AlN(000-1) with adsorbed H, reaction Ga(CH3)3(g) + H* → Ga(CH3)2* + CH4(g) (exchange with a surface group; the molecule's C atom bonds to the surface group's H atom, and the rest of the molecule stays on the surface) at a surface N atom, H on three top atoms in four, 1.00 nm² cell by r²SCAN+rVV10 (remark: not checked against measurements) => activation energy from the adsorbed state 1.43 eV, ΔE‡ measured from the infinitely separated reactants -0.29 eV, reverse barrier height with respect to the products in their adsorbed state 0.64 eV
amorphous indium gallium zinc oxide with an atomic ratio of In:Ga:Zn = 1:1:2, Ga atom (bonded to 4 O; 3.72 Å from the defect) at an O vacancy holding one H (charge -1; as H on metal; the missing O was bonded to 1 In, 1 Ga and 2 Zn; nearest metals Zn at 1.9 Å, Zn at 1.9 Å, In at 2.5 Å, Ga at 2.9 Å and In at 3.4 Å) by LAK on r²SCAN geometries (remark: such values missed their lab check; a learned potential made the glass; it may ionize in a larger cell; metals trap two of the electrons, and in HSE06 such forms are almost never as stable as charge +1; includes a lasting rearrangement of the glass) => gallium-71 quadrupolar coupling C_Q -16.7 MHz
a-InGaZnO4 cooled at a rate of 3 × 10¹² K/s, 10 O atoms (those within 4 Å of the defect) at an O vacancy (charge +2; the missing O was bonded to 1 In, 1 Ga and 1 Zn; nearest metals Zn at 2.2 Å, Ga at 2.5 Å, In at 2.7 Å, Ga at 3.2 Å and In at 3.4 Å) by r2SCAN (remark: not checked against measurements; a learned potential made the glass; without the cell's charged background, about 0.2 eV higher per unit of positive charge) => mean initial-state ΔE_B(O 1s) relative to the same atoms with no defect 0.36 eV
the aqueous cleavage of the Si-O bond of Si(OSiH3)2(OH)-OSiH3 (a cluster model of SiO2) by water (helped by ethylenediamine), 3 further explicit waters, etchant at 1 mol/L, associative path by r²SCAN-D4/SMD//B3LYP-D4 (remark: this method missed its lab check; the change with temperature is unreliable) => log10 of the per-bond transition state theory rate in s⁻¹ at 80 °C in 1 M etchant 5.4
clean Si(001)-(2×1) surface, band of the symmetric Si-H stretch of SiH2 bonded to C and Ge (one mode per cell) at the reacting site after the step SiH3CH3(g) → SiH2CH3* + H* (at neighbouring atoms of two dimers in one row (bare Ge and bare Ge)), 2.4 nm² cell by PBEsol (remark: not checked against measurements; the product may have lower forms; rough, from few k-points) => absolute IR intensity A per cell (E ∥ surface, both directions summed) 21 km/mol
gas-phase dissociative ionization e⁻ + AsH2(NHMe) → AsH(NHMe) + H⁺ + 2 e⁻ by PBE0-D3(BJ)//ωB97X-D3(BJ) (remark: not checked against measurements) => E_th (thermochemical, 0 K) 16.42 eV
asymmetric 48.2° grain boundary (5 -7 1)/(-1 -1 1) (Σ15) in fcc Al by PBEsol + Landauer transport (remark: the same calculation in r2SCAN missed its lab check) => ASR (area-specific resistance) 0.313 fΩ m², ⟨R⟩ for electrons impinging from the (5 -7 1) grain 31.2 %, ⟨R⟩ for electrons impinging from the (-1 -1 1) grain 31.8 %, Landauer conductance per unit area 1.005 ×10¹⁵ S/m²
bare (0001) face of alpha-phase Al2O3, ligand transfer O* + CF4 → O-CF3* + F*, which hands F to a top Al atom (originally bonded to 3 O), 1.37 nm² cell by r²SCAN+rVV10 => zero-point correction to the activation barrier from the adsorbed state -0.03 eV, zero-point energy correction to the transition-state energy, relative to the separated reactants 0.00 eV, zero-point energy correction to the pre-reaction adsorption energy 0.03 eV
the gas-phase dissociative electron attachment e⁻ + MoCp(OH) → Mo(OH) + Cp⁻ by B2GP-PLYP-D3(BJ)//ωB97X-D3(BJ) (remark: not checked against measurements) => E_th (thermochemical, 0 K) 2.52 eV
hydroxylated monoclinic ZrO2(-111) surface (4.5 bridging OH/nm²), surface O atom (bonded to 3 Zr, and to Zr of the adsorbate; 0.8 Å below the adsorbate-free surface's top heavy atom) beside the adsorbed product of the step O-H* + ZrCp(NMe2)3 → O-Zr(C5H5)(NMe2)2* + HNMe2, coverage 0.75 per nm² by r²SCAN ΔSCF on r²SCAN+rVV10 geometries (remark: its lab check passed, but had no case like this; the product may have lower forms) => O 1s core-level binding energy (CLBE, from the surface's pre-adsorption vacuum level, aligned to one measured peak) 534.59 eV, O 1s CLS relative to the substrate component -0.07 eV, initial-state component of the O 1s binding energy shift with respect to the substrate line 0.02 eV, final-state (screening) contribution to the O 1s binding energy shift from the substrate line -0.09 eV
rupture of the Si–N linkage upon H2PO4⁻ attack on SiF3–N(SiH3)2 (a molecular model of silicon nitride) in aqueous media, 3 further explicit waters, etchant at 1 mol/L, an alternative to the lowest path found, associative path by ωB97M-V/C-PCM//B3LYP-D4 (remark: this method missed its lab check; ωB97M-V's Si-N barriers are far below those from measured etch rates) => ΔG‡ at 25 °C (maximum rise in G from the reactants or any prior minimum) 50.9 kJ/mol
gas-phase MoF6···AlH(CH3)2 adduct formed prior to ligand exchange to MoHF5 and Al(CH3)2F, singlet by ωB97M-V//ωB97X-D3(BJ) (remark: not checked against measurements) => ΔH(298 K) relative to separated reactants -18.3 kJ/mol
gas-phase dissociative electron attachment e⁻ + CH2CHO → CH2=C=O⁻ + H, parent molecule: vinoxy radical by r²SCAN-D4//ωB97X-D3(BJ) (remark: not checked against measurements) => E_th (thermochemical, 0 K) 1.77 eV
rutile TiO2 with 1 Mg_Ti and 1 V_O per 8-f.u. cell, lowest arrangement found, (110) film at -2% biaxial strain, space group Cm, the ideal rutile cell's axes a ≤ b by r²SCAN+rVV10 (remark: not checked against measurements; for one orientation of the dopants; undoped rutile TiO2 comes out much too soft; includes local shifts around the defects) => average Ti polar off-centering along a 0.010 Å, average polar displacement of Ti along b 0.010 Å, average polar shift of Ti in the c direction 0.088 Å
amorphous GaZnO_x (Ga/Zn = 1/2), O atom (neighbours Zn at 1.95 Å (which has 3 O), Zn at 1.97 Å (4 O), Zn at 2.07 Å (4 O), Zn at 2.09 Å (4 O); 2.71 Å from the defect) at interstitial H (charge 0; as H on metal; nearest metals Zn at 1.7 Å, Zn at 1.9 Å, Ga at 2.9 Å, Zn at 3.6 Å and Ga at 3.7 Å) by r2SCAN (remark: a learned potential made the glass; the structure isn't a minimum in HSE06; this form is never the stable one in HSE06) => s-like net spin within the atom's PAW radius 0.004 electrons, l = 1 projected spin population in the atom's PAW augmentation sphere 0.107 electrons
the gas-phase dissociative electron attachment e⁻ + GaCl2(OSiMe3) → GaCl(OSiMe3) + Cl⁻ by PBE0-D3(BJ)//ωB97X-D3(BJ) (remark: not checked against measurements) => E_th (thermochemical, 0 K) 0.65 eV
bare molybdenum(110), reaction MoCl5 → MoCl4* + Cl* at a full inhibitor layer of butanoic acid (bound by nPrCOOH → C4H7O* + O* + ½ H2; 3.9 per nm²), 1.54 nm² cell, gas at 10 Pa by transition-state theory on r²SCAN+rVV10 (remark: not checked against measurements; from a constrained structure, not a true saddle; other bonds change too; the adsorbed precursor is ionized, so this holds only at about one per cell; the inhibitors move aside, over an unknown barrier; the product can fall back, so it assumes a further step that takes 1 s; the top may be a constrained point on the way into the layer; with estimated vibrations) => lg(r_net / s⁻¹) per site, competing pathways excluded, T = 250 °C 3.1, lg(r_net / s⁻¹) per site, competing pathways excluded, T = 400 °C -0.8, lg(r_net / s⁻¹) per site, competing pathways excluded, T = 550 °C -3.2
clean m-HfO2(001), C atom (bonded to H and 2 C; one of 3 alike) of intact adsorbed pyridine, coverage 0.95 per nm² by r²SCAN ΔSCF on r²SCAN+rVV10 geometries (remark: not checked against measurements; the surface is metastable, as it has a lower form; a bond of the surface opens) => core-level C 1s binding-energy shift (relative to C bonded to H and 2 C in gaseous pyridine, 1.39 and 1.39 Å from its heavy neighbours) 0.44 eV, initial-state part of the C 1s shift (relative to C bonded to H and 2 C in gaseous pyridine, 1.39 and 1.39 Å from its heavy neighbours) 1.55 eV, final-state (screening) part of the C 1s shift (relative to C bonded to H and 2 C in gaseous pyridine, 1.39 and 1.39 Å from its heavy neighbours) -1.11 eV
bare hexagonal La2O3(0001), O atom (in ClMoO2; bonded to Mo, and to La of the surface; one of 2 alike) of the adsorbed product of the step MoO2Cl2 → MoO2Cl* + Cl*, coverage 0.83 per nm² by PBEsol ΔSCF on r²SCAN+rVV10 geometries (remark: its lab check passed, but had no case like this; the product may have lower forms; a little less sure, as it converged slowly) => O 1s core-level binding energy (CLBE, from the surface's pre-adsorption vacuum level, aligned to one measured peak) 534.45 eV
clean InN(10-10) surface, neutral Mg atom on In's site, 1.61 nm² cell by RPBE//r²SCAN+rVV10 (remark: r2SCAN+rVV10 missed its lab check; may include the trapping of the dopant's carrier) => segregation energy from the sixth atomic layer to the top atomic layer, negative if favourable -0.53 eV, E(layer 2) − E(layer 6) 0.08 eV, 6th-to-3rd-layer segregation energy, negative when segregation is favoured -0.12 eV, ΔE_seg (L6 → L4), <0 favourable 0.07 eV
Mo native oxide, modeled as a-MoO3 with 4.1 OH/nm², reaction RuO4 → RuO4 (which only trades O with the surface, and is left with no bond to it), 1.46 nm² cell, gas at 10 Pa by transition-state theory on rev-vdW-DF2//r²SCAN+rVV10 (remark: this method missed its lab check on sticking probabilities; a product has no bond to the surface, and might desorb; an upper limit; from a constrained structure, not a true saddle; one patch of a glass that a learned potential made; the product can fall back, so it assumes a further step that takes 1 s; with estimated vibrations) => lg(r_net / s⁻¹) per site, competing pathways excluded, T = 150 °C -8.5, lg(r_net / s⁻¹) per site, competing pathways excluded, T = 250 °C -9.1, lg(r_net / s⁻¹) per site, competing pathways excluded, T = 350 °C -9.5, lg(r_net / s⁻¹) per site, competing pathways excluded, T = 450 °C -9.7
two-atom system of uncharged Na and S in free space, lowest electronic state found, the interaction energy over the bare nuclei's repulsion by scalar-relativistic r²SCAN (remark: not checked against measurements) => screening function at r = 0.9 Å 0.0223, screening function at r = 1 Å 0.0163, screening function at r = 1.1 Å 0.0123, screening function at r = 1.2 Å 0.00933, screening function at r = 1.3 Å 0.00706, screening function at r = 1.4 Å 0.00517
hydroxylated (0001) surface of wurtzite ZnO with 5.6 bridging OH groups per nm², surface Zn atom (bonded to 3 O, and to O of the adsorbate; 1.3 Å below the adsorbate-free surface's top heavy atom) beside reacted acetic acid (split into C2H3O2 (on Zn) and H (on O)), coverage 0.92 per nm² by HSE06 ΔSCF on r²SCAN+rVV10 geometries (remark: the slab has an unscreened polarization field; the slab's own field lowers the top's lines by roughly 0.2 eV against the substrate's; its calibration, in a metal, may not carry over; other products may be lower) => Zn 2p3/2 core-level binding energy (CLBE, from the surface's pre-adsorption vacuum level, aligned to one measured peak) 1024.23 eV
SiO2 on the polar planes of SiC (4H polytype, model 4), C atom (bonded to 1 F at 1.39 Å and 3 C at 1.63 Å; bonded to the added F; 0.9 Å into the 4H-SiC from the interface at the Si face (0001) of 4H-SiC) at a C dangling bond (backed by three C, a C on a Si site of the top layer) with added F (charge 0; 0.2 Å into the 4H-SiC from the interface at the Si face (0001) of 4H-SiC) in a stack by HSE06 ΔSCF (remark: atoms' shifts narrowly missed their lab check; one small model of the interface) => C 1s core-level shift relative to the same atom in the defect-free structure 2.17 eV
amorphous SiO2 with 4.1 OH/nm², full inhibitor layer of hexamethyldisilazane (bound by SiMe3(NHSiMe3) + H* → SiC3H9* + SiC3H11N), 1.45 nm² cell, 2.8 molecules per nm² by HSE06-D3(BJ)//r²SCAN+rVV10 (remark: r2SCAN+rVV10 missed its lab check on layers' densities and losses; one patch of a glass that a learned potential made; the slab has a lower form) => mean energy of reaction per molecule -0.74 eV, reaction energy for refilling the vacancy left by the most weakly bound molecule -0.47 eV
rutile SnO2 (P42/mnm), Al on Sn's site, with the pure elements as reservoirs by r²SCAN with HSE06 band edges (remark: not checked against measurements) => defect formation energy at mid-gap -1.31 eV, thermodynamically stable charge state at E_F = E_VBM + E_g/2 -1 e
Ru7B3 (P6_3mc, no. 186), r2SCAN structure by HSE06 => ballistic conductance per unit area across the (0001) plane 0.564 ×10¹⁵ S/m², ballistic conductance per unit area across the (10-10) plane 0.393 ×10¹⁵ S/m², ballistic conductance per unit area across the (11-20) plane 0.397 ×10¹⁵ S/m², ballistic conductance per unit area across the (10-11) plane 0.537 ×10¹⁵ S/m²
Rh (Fm-3m, no. 225), freestanding 0.76-nm-thick (100)-oriented thin film, 4 atomic layers, with 6.9 O atoms/nm² adsorbed in an ordered layer on the top face, 300 K, current along [001] by r2SCAN (remark: not checked against measurements; for the clean film: magnetic here, unlike the bulk, perhaps spuriously; for the clean film: functionals differ widely on its moments) => fraction of the adsorbate-free film's ballistic conductance along the same lattice direction 0.816
tetragonal (P42/nmc) HfO2 with Fe on 18.8% of the cation sites and compensating vacancies on 4.69% of the O sites, stress-free, one quasi-random Hf26Fe6O61 cell by r²SCAN+rVV10 (remark: the tetragonal cell is distorted, and is tetragonal only on average) => effective coordination number of iron 4.8, d_mean(Fe), bond length 1.979 Å, effective coordination number of hafnium 6.7, d_mean(Hf), bond length 2.129 Å, effective coordination number of oxygen 3.3, d_mean(O), bond length 2.102 Å
glassy In2O3, O atom (bonded to 4 In; 3.53 Å from the defect) at an O vacancy (charge +2; the missing O was bonded to 4 In; nearest metals In at 1.9 Å, In at 2.3 Å, In at 2.6 Å, In at 2.8 Å and In at 3.0 Å) by LAK on r²SCAN geometries (remark: such values missed their lab check; a learned potential made the glass) => electric quadrupole coupling constant C_Q of the O-17 nucleus -1.88 MHz
the reaction Pt(CH2)(CH3)* → Pt(CH3)* + CH2* on Pt(111) by harmonic transition-state theory on r²SCAN+rVV10//rev-vdW-DF2 (remark: the same calculation in rev-vdW-DF2 missed its lab check on barriers) => log10 of the forward rate coefficient in s⁻¹ at 200 °C 5.0, log10 of the forward rate coefficient in s⁻¹ at 300 °C 6.3, log10 of the forward rate coefficient in s⁻¹ at 400 °C 7.3, 300 °C reverse rate constant per site at unit coverages, log10(k/s⁻¹) 9.2
reaction Si(CH3)3(N(C(CH3)(NCH3))(CH3))* → Me-amd* + Si(CH3)3* on Ru(0001), Me-amd: N,N'-dimethylacetamidinate by r²SCAN+rVV10//rev-vdW-DF2 (remark: the same calculation in rev-vdW-DF2 missed its lab check) => reaction barrier measured from the adsorbed reactant 0.71 eV, transition-state energy referenced to the vapour-phase reactant -1.74 eV